At the r2SCAN level, Ta3Mo2Ni4 (I4/mmm) shows a current spin polarisation (positive for majority spin) of 0.00 %, a smallest principal plasma frequency of 2.30 eV, a maximum plasma frequency over all directions of 4.36 eV, a ρ0λ of 14.8 10⁻¹⁶ Ω m², a resistivity–mean free path product along the most favorable axis of 11.3 10⁻¹⁶ Ω m² and a ρλ figure of merit along the least favorable axis of 37.8 10⁻¹⁶ Ω m².
According to r2SCAN, MnGaAl2 (I4/mmm) has a current spin polarisation (positive for majority spin) of 0.00 %, a smallest principal plasma frequency of 2.82 eV, a maximum plasma frequency over all directions of 4.66 eV, a ρ0λ of 17.2 10⁻¹⁶ Ω m², a resistivity–mean free path product along the most favorable axis of 13.8 10⁻¹⁶ Ω m² and a ρλ figure of merit along the least favorable axis of 33.9 10⁻¹⁶ Ω m².
At the r2SCAN level, PrRu2Si2 (P4/nmm) shows a current spin polarisation (positive for majority spin) of 0.00 %, a smallest principal plasma frequency of 3.12 eV, a maximum plasma frequency over all directions of 4.40 eV, a ρ0λ of 14.0 10⁻¹⁶ Ω m², a resistivity–mean free path product along the most favorable axis of 11.9 10⁻¹⁶ Ω m² and a ρλ figure of merit along the least favorable axis of 21.6 10⁻¹⁶ Ω m².
According to r2SCAN, YRu2Si2 (I4/mmm) has a current spin polarisation (positive for majority spin) of 0.00 %, a smallest principal plasma frequency of 4.24 eV, a maximum plasma frequency over all directions of 5.54 eV, a ρ0λ of 13.4 10⁻¹⁶ Ω m², a resistivity–mean free path product along the most favorable axis of 9.9 10⁻¹⁶ Ω m² and a ρλ figure of merit along the least favorable axis of 16.2 10⁻¹⁶ Ω m².
According to r2SCAN, ordered Ta1.5Nb0.5Ni (Cmmm) has a current spin polarisation (positive for majority spin) of 0.00 %, a smallest principal plasma frequency of 3.16 eV, a maximum plasma frequency over all directions of 4.00 eV, a ρ0λ of 11.8 10⁻¹⁶ Ω m², a resistivity–mean free path product along the most favorable axis of 9.3 10⁻¹⁶ Ω m² and a ρλ figure of merit along the least favorable axis of 14.7 10⁻¹⁶ Ω m².
At the r2SCAN level, Ta2Co2AlGe (P-4m2) shows a current spin polarisation (positive for majority spin) of -43 %, a smallest principal plasma frequency of 2.68 eV, a maximum plasma frequency over all directions of 2.94 eV, a ρ0λ of 15.1 10⁻¹⁶ Ω m², a resistivity–mean free path product along the most favorable axis of 14.1 10⁻¹⁶ Ω m² and a ρλ figure of merit along the least favorable axis of 15.7 10⁻¹⁶ Ω m².
At the r2SCAN level, MoIr2 (P21/m) shows a current spin polarisation (positive for majority spin) of 0.00 %, a smallest principal plasma frequency of 3.57 eV, a maximum plasma frequency over all directions of 4.79 eV, a ρ0λ of 14.5 10⁻¹⁶ Ω m², a resistivity–mean free path product along the most favorable axis of 11.0 10⁻¹⁶ Ω m² and a ρλ figure of merit along the least favorable axis of 19.4 10⁻¹⁶ Ω m².
At the r2SCAN level, AcAl4 (Imma) shows a current spin polarisation (positive for majority spin) of 0.00 %, a smallest principal plasma frequency of 3.59 eV, a maximum plasma frequency over all directions of 5.39 eV, a ρ0λ of 18.6 10⁻¹⁶ Ω m², a resistivity–mean free path product along the most favorable axis of 13.7 10⁻¹⁶ Ω m² and a ρλ figure of merit along the least favorable axis of 23.8 10⁻¹⁶ Ω m².